Computed values

[DFT (PBEsol)] Zr5Ti2N7 [#139], niobium dopant on a titanium site (Nb_Ti), x_Nb = 10%: near-Fermi-level density of states (DOS, window half-width ≈ 0.4 eV) = 0.388 states/eV per atom
[DFT (PBEsol)] Sr3Au4Cu2 [#12], manganese dopant on a copper site (Mn_Cu), on 1 of 6 sublattice sites: near-Fermi-level density of states (DOS, window half-width ≈ 0.4 eV) = 0.448 states/eV per atom, spin polarization P close to the Fermi level = -12.64 %, net magnetic moment of the simulation cell (spin only) = 4.015 Bohr magnetons, largest local spin magnetic moment μ_spin = 3.933 Bohr magnetons
[HSE12] CaMg6Cu6 [#191], neutral vacancy on the copper sublattice (V_Cu), supercell size: 39 atoms: near-Fermi-level density of states (DOS, window half-width ≈ 0.4 eV) = 0.311 states/eV per atom
[hybrid DFT (HSE06)] Ag4In5 [#12], zinc dopant on an indium site (Zn_In) (10-fold site), on 1 of 15 sublattice sites: near-Fermi-level density of states (DOS, window half-width ≈ 0.4 eV) = 0.263 states/eV per atom
[WC] CoAg4Al3 [Pmm2], Fe substituting for Co, 1 in 4: near-Fermi-level density of states (DOS, window half-width ≈ 0.4 eV) = 0.463 states/eV per atom, spin polarization P close to the Fermi level = -17.76 %, net magnetic moment of the simulation cell (spin only) = 3.271 Bohr magnetons, largest local spin magnetic moment μ_spin = 2.358 Bohr magnetons
[rMS-RPBEl] Ba2Sn2Sb3 [#2]: near-Fermi-level density of states (DOS, window half-width ≈ 0.4 eV) = 0.349 states/eV per atom
[DFT (PBEsol)] Zr6RuBi2 [P31m]: near-Fermi-level density of states (DOS, window half-width ≈ 0.4 eV) = 0.919 states/eV per atom
[vdW-DF-C09] purple plague (AuAl2) [#225], niobium dopant on an aluminum site (Nb_Al), on 1 of 16 sublattice sites: near-Fermi-level density of states (DOS, window half-width ≈ 0.4 eV) = 0.308 states/eV per atom
[DFT (r2SCAN)] Ag6Al [#148]: near-Fermi-level density of states (DOS, window half-width ≈ 0.4 eV) = 0.270 states/eV per atom
[BEEF-vdW] Y2Pt2Sn [#127], silver dopant on a platinum site (Ag_Pt), on 1 of 12 sublattice sites: near-Fermi-level density of states (DOS, window half-width ≈ 0.4 eV) = 0.511 states/eV per atom
[hybrid DFT (HSE06)] PtPd2Te4Se2 [#8] (remark: doubtful: the average over energy may be far from the value at the Fermi level itself, and can even change the other way): near-Fermi-level density of states (DOS, window half-width ≈ 0.4 eV) = 0.271 states/eV per atom
[optB88-vdW] Ag2NiCr2Se6 [#12], neutral silver antisite on the chromium site (Ag_Cr), supercell size: 33 atoms: near-Fermi-level density of states (DOS, window half-width ≈ 0.4 eV) = 0.418 states/eV per atom, spin polarization P close to the Fermi level = 6.41 %, net magnetic moment of the simulation cell (spin only) = 2.688 Bohr magnetons, largest local spin magnetic moment μ_spin = 2.857 Bohr magnetons
[DFT (PBEsol)] CrAg3S4 [#121]: near-Fermi-level density of states (DOS, window half-width ≈ 0.4 eV) = 0.345 states/eV per atom, spin polarization P close to the Fermi level = 67.55 %, largest local spin magnetic moment μ_spin = 1.074 Bohr magnetons
[r2SCAN+D3(BJ)-ATM] ScPd2Cu [P4/mmm], Zn substituting for Pd, 1 in 16: near-Fermi-level density of states (DOS, window half-width ≈ 0.4 eV) = 0.454 states/eV per atom
[hybrid DFT (HSE06)] Sc6As2Te3Se [C2/m], neutral Sc vacancy (next to 1 As, 2 Se and 3 Te), 36-atom cell: near-Fermi-level density of states (DOS, window half-width ≈ 0.4 eV) = 0.367 states/eV per atom
[DFT (PBEsol)] Nb6SnS8 [#147]: near-Fermi-level density of states (DOS, window half-width ≈ 0.4 eV) = 0.343 states/eV per atom
[r2SCAN+SOC] hafnium diantimonide [#140]: near-Fermi-level density of states (DOS, window half-width ≈ 0.4 eV) = 0.288 states/eV per atom
[DFT (PBEsol)] Nb2W6Mo3 [#12]: near-Fermi-level density of states (DOS, window half-width ≈ 0.4 eV) = 0.496 states/eV per atom, G_VRH = 130.7 GPa, VRH Young's modulus = 339.9 GPa, Poisson's ratio νH in the Hill approximation = 0.300, longitudinal acoustic velocity (polycrystalline average) = 5.525 km/s, polycrystalline transverse sound velocity = 2.952 km/s
[rMS-RPBEl] In3BiTe4 [#59], lead dopant on an indium site (Pb_In) (site 2 of 2), on 1 of 12 sublattice sites: near-Fermi-level density of states (DOS, window half-width ≈ 0.4 eV) = 0.444 states/eV per atom
[DFT (r2SCAN)] FeRh4 [#139], neutral nitrogen in an interstitial position (N_i), supercell size: 25 atoms (remark: not the ground state): near-Fermi-level density of states (DOS, window half-width ≈ 0.4 eV) = 1.118 states/eV per atom, spin polarization P close to the Fermi level = -3.53 %, net magnetic moment of the simulation cell (spin only) = 16.99 Bohr magnetons, largest local spin magnetic moment μ_spin = 3.292 Bohr magnetons
[DFT (LDA)] Rh3Pb [#69]: near-Fermi-level density of states (DOS, window half-width ≈ 0.4 eV) = 1.161 states/eV per atom
[r2SCAN+SOC] Sc2CoNiGa10 [#123], neutral gallium antisite on the scandium site (Ga_Sc), supercell size: 28 atoms: near-Fermi-level density of states (DOS, window half-width ≈ 0.4 eV) = 0.320 states/eV per atom
[DFT (PBEsol)] Mg3Y3PtCuZn [#143]: near-Fermi-level density of states (DOS, window half-width ≈ 0.4 eV) = 0.778 states/eV per atom
[DFT (r2SCAN)] Ti4AgIn3 [I4/mmm], neutral Ag vacancy, 32-atom cell: near-Fermi-level density of states (DOS, window half-width ≈ 0.4 eV) = 0.989 states/eV per atom
[DFT (LDA)] β1-Cu3Al: near-Fermi-level density of states (DOS, window half-width ≈ 0.4 eV) = 0.266 states/eV per atom
[SCAN] Pb2HgSnTe4 [#10]: near-Fermi-level density of states (DOS, window half-width ≈ 0.4 eV) = 0.321 states/eV per atom
[TASK] TaW3Se6Te2 [#156]: near-Fermi-level density of states (DOS, window half-width ≈ 0.4 eV) = 0.192 states/eV per atom
[rev-vdW-DF2] Sr3Pd4Sb4 [Pmmm], neutral Sr vacancy (12-fold site), 33-atom cell: near-Fermi-level density of states (DOS, window half-width ≈ 0.4 eV) = 0.404 states/eV per atom
[DFT (PBEsol)] Sr5RhAg2 [#2], ruthenium dopant on a rhodium site (Ru_Rh), on 1 of 4 sublattice sites: near-Fermi-level density of states (DOS, window half-width ≈ 0.4 eV) = 0.646 states/eV per atom
[GFN1-xTB (tight binding)] 1T-niobium disulphide, nitrogen dopant on a sulfur site (N_S), on 1 of 18 sublattice sites (remark: doubtful: it relaxed to a cell whose proportions differ from the given one's by over 8%): near-Fermi-level density of states (DOS, window half-width ≈ 0.4 eV) = 0.846 states/eV per atom
[SG4] In3Ga3P4Sb2 [P1], neutral Sb interstitial, 36-atom cell: near-Fermi-level density of states (DOS, window half-width ≈ 0.4 eV) = 0.152 states/eV per atom
[DFT (r2SCAN)] HfZr3Pt4Pd8 [#139]: near-Fermi-level density of states (DOS, window half-width ≈ 0.4 eV) = 0.450 states/eV per atom, energy of mixing ΔE_mix (reference states: HfPtPd2 and ZrPtPd2, both in space group P4/mmm) = 1.004 meV per atom